Computed values

With HISS, we obtain for a (100)-oriented surface of GeNi$_{3}$Se$_{4}$ (I$\bar{4}$2m) (t$_{film}$ = 10.7 Å) a density of states N(E) averaged over approximately E$_{F}$ ± 0.2 eV of 0.372 states/eV per atom.
With DFT-r2SCAN, we obtain for LaCuZnGa$_{2}$ intermetallic (I$\bar{4}$m2) a density of states N(E) averaged over approximately E$_{F}$ ± 0.2 eV of 0.378 states/eV per atom.
With DFT-r2SCAN, we obtain for a film, in (100) orientation, of Pd$_{2}$Au$_{3}$In$_{2}$ intermetallic (~9 Å thick, indexed on the ordered crystal's axes, outermost Pd replaced by Cu) (remark: doubtful) a density of states N(E) averaged over approximately E$_{F}$ ± 0.2 eV of 0.454 states/eV per atom.
With rev-vdW-DF2, we obtain for a (100)-oriented surface of Hf$_{2}$PdSi$_{2}$ (hafnium palladium silicide) (C2/m) (t$_{film}$ = 13.4 Å) a density of states N(E) averaged over approximately E$_{F}$ ± 0.2 eV of 0.480 states/eV per atom.
Calculations on a (100)-oriented surface of MgIrP (magnesium iridium phosphide) (Pnma) (t$_{film}$ = 6.4 Å) with DFT-r2SCAN yield a density of states N(E) averaged over approximately E$_{F}$ ± 0.2 eV of 0.476 states/eV per atom.
Calculations on the (110) surface of CaLaS2 (P4/mmm) (14.3 Å film) with HISS+SOC yield a density of states N(E) averaged over approximately E$_{F}$ ± 0.2 eV of 0.271 states/eV per atom.
Calculations on a (110)-oriented surface of CaCuO$_{2}$ (calcium copper oxide) (Cmmm) (t$_{film}$ = 18.9 Å) with DFT-HSE06 yield a density of states N(E) averaged over approximately E$_{F}$ ± 0.2 eV of 0.161 states/eV per atom.
With rSCAN, we obtain for a (001)-oriented surface of VSn intermetallic (I4/mmm) (t$_{film}$ = 14.8 Å) a density of states N(E) averaged over approximately E$_{F}$ ± 0.2 eV of 0.591 states/eV per atom.
Calculations on the (010) surface of Nb2Ni2GeSi (Pmc21) (21.3 Å film) with HSE12 yield a density of states N(E) averaged over approximately E$_{F}$ ± 0.2 eV of 0.404 states/eV per atom.
With DFT-PBEsol, we obtain for a (10$\bar{1}$0)-oriented surface of YNiIn intermetallic (P$\bar{6}$2m) (t$_{film}$ = 6.4 Å) (remark: doubtful) a density of states N(E) averaged over approximately E$_{F}$ ± 0.2 eV of 1.095 states/eV per atom.
With DFT-r2SCAN, we obtain for a (100)-oriented surface of MoPt$_{2}$ intermetallic (Immm) (t$_{film}$ = 8.2 Å) a density of states N(E) averaged over approximately E$_{F}$ ± 0.2 eV of 0.731 states/eV per atom.
Calculations on AgCu$_{8}$ intermetallic (R$\bar{3}$) with r2SCAN+D4 yield a density of states N(E) averaged over approximately E$_{F}$ ± 0.2 eV of 0.285 states/eV per atom.
Calculations on a (001)-oriented surface of Zr$_{6}$Zn$_{5}$In intermetallic (Immm) (t$_{film}$ = 6.5 Å) with DFT-r2SCAN yield a density of states N(E) averaged over approximately E$_{F}$ ± 0.2 eV of 0.955 states/eV per atom.
Calculations on a (100)-oriented surface of Fe$_{3}$Al$_{2}$ intermetallic (Fdd2) (t$_{film}$ = 6.4 Å) with DFT-r2SCAN (remark: doubtful: the cells may differ in a second way, such as a distortion that only some of them made, so their differences needn't come from the stated change) yield a density of states N(E) averaged over approximately E$_{F}$ ± 0.2 eV of 0.631 states/eV per atom, a spin polarization P close to the Fermi level of -35.73 % and a maximum local spin moment of 2.708 μ_B.
With MVS, we obtain for the (101) surface of TaRh (P4/mmm) (9.1 Å film) (remark: doubtful: the cells may differ in a second way, such as a distortion that only some of them made, so their differences needn't come from the stated change) a density of states N(E) averaged over approximately E$_{F}$ ± 0.2 eV of 0.824 states/eV per atom.
Calculations on the (11-20) surface of TaVMoC2 (R3m) (4.5 Å film) with DFT-PBEsol yield a density of states N(E) averaged over approximately E$_{F}$ ± 0.2 eV of 0.758 states/eV per atom.
Calculations on a film, in (010) orientation, of MgNi$_{5}$ intermetallic (film thickness ~11 Å) with mBEEF yield a density of states N(E) averaged over approximately E$_{F}$ ± 0.2 eV of 0.727 states/eV per atom, a spin polarization P close to the Fermi level of -61.68 % and a maximum local spin moment of 0.892 μ_B.
Calculations on a film, in (100) orientation, of LaIrAl$_{3}$ intermetallic (thickness ≈ 9 Å, In substituted for the outermost Al) with DFT-HSE06 (remark: doubtful) yield a density of states N(E) averaged over approximately E$_{F}$ ± 0.2 eV of 0.530 states/eV per atom.
Calculations on MoAs$_{2}$ (molybdenum arsenide) (Cmc2$_{1}$) with DFT-HSE06 yield a density of states N(E) averaged over approximately E$_{F}$ ± 0.2 eV of 0.112 states/eV per atom.
Calculations on a (100) slab of tetragonal Al3CePd (8.5 Å film) with r2SCAN+D3(BJ) yield a density of states N(E) averaged over approximately E$_{F}$ ± 0.2 eV of 1.551 states/eV per atom.
With DFT-r2SCAN, we obtain for VCoNi$_{2}$Si$_{5}$ (vanadium cobalt nickel silicide) (Imm2) a density of states N(E) averaged over approximately E$_{F}$ ± 0.2 eV of 0.314 states/eV per atom.
With DFT-HSE06, we obtain for Nb6WRh (I4/mmm) a density of states N(E) averaged over approximately E$_{F}$ ± 0.2 eV of 0.510 states/eV per atom.
With DFT-r2SCAN, we obtain for a (11$\bar{2}$0)-oriented surface of Mg$_{4}$Pt$_{2}$GaSi (magnesium platinum gallium silicide) (P$\bar{6}$m2) (t$_{film}$ = 4.3 Å) (remark: doubtful) a density of states N(E) averaged over approximately E$_{F}$ ± 0.2 eV of 0.658 states/eV per atom.
With DFT-HSE06, we obtain for La$_{2}$Sc$_{2}$BiSb (lanthanum scandium bismuth antimonide) (I4mm) a density of states N(E) averaged over approximately E$_{F}$ ± 0.2 eV of 0.698 states/eV per atom.
Calculations on a (111)-oriented surface of IrRh$_{3}$ intermetallic (Pm$\bar{3}$m) (t$_{film}$ = 8.8 Å) with r2SCAN+SOC (remark: doubtful) yield a density of states N(E) averaged over approximately E$_{F}$ ± 0.2 eV of 1.366 states/eV per atom.
Calculations on the (11-20) surface of Nb2BAs (P63/mmc) (6.7 Å film) with DFT-PBEsol yield a density of states N(E) averaged over approximately E$_{F}$ ± 0.2 eV of 0.631 states/eV per atom.
With DFT-PBEsol, we obtain for Au3Al2 (R-3m) a density of states N(E) averaged over approximately E$_{F}$ ± 0.2 eV of 0.324 states/eV per atom.
Calculations on a (110)-oriented surface of Mg$_{2}$ScPd intermetallic (F$\bar{4}$3m) (t$_{film}$ = 9.4 Å) with DFT-HSE06 yield a density of states N(E) averaged over approximately E$_{F}$ ± 0.2 eV of 0.534 states/eV per atom.
Calculations on HfZrRuCo intermetallic (F$\bar{4}$3m) with DFT-PBEsol yield a density of states N(E) averaged over approximately E$_{F}$ ± 0.2 eV of 0.655 states/eV per atom, a ⟨v$_{F}$⟩ of 3.764 10⁵ m/s, a spin polarization P close to the Fermi level of 22.01 %, a shear modulus (VRH average) of 66.88 GPa, a VRH Young's modulus of 178.6 GPa and an elastic constant C$_{11}$ of 274.1 GPa.
With DFT-HSE06, we obtain for a (110)-oriented surface of Sc$_{2}$RuPd intermetallic (P4/mmm) (t$_{film}$ = 9.1 Å) a density of states N(E) averaged over approximately E$_{F}$ ± 0.2 eV of 0.507 states/eV per atom.
With DFT-PBEsol, we obtain for a (110)-oriented surface of PdNi$_{4}$Cu$_{4}$ intermetallic (I4/mmm) (t$_{film}$ = 10.7 Å) a density of states N(E) averaged over approximately E$_{F}$ ± 0.2 eV of 1.384 states/eV per atom, a spin polarization P close to the Fermi level of -59.81 % and a maximum local spin moment of 0.541 μ_B.
With SCAN+rVV10, we obtain for a (10$\bar{1}$0)-oriented surface of Sc$_{3}$Pt$_{2}$ intermetallic (P$\bar{3}$m1) (t$_{film}$ = 15.7 Å) a density of states N(E) averaged over approximately E$_{F}$ ± 0.2 eV of 0.735 states/eV per atom.